First-principles data

Calculations on the (021) facet of orthorhombic perovskite yttrium scandate with r²SCAN yield a surface energy γ of 1.6 J/m^2.
Calculations on the (101) surface of As4S5 (P21/m) with r²SCAN+rVV10 yield a surface energy γ of 0.2 J/m^2.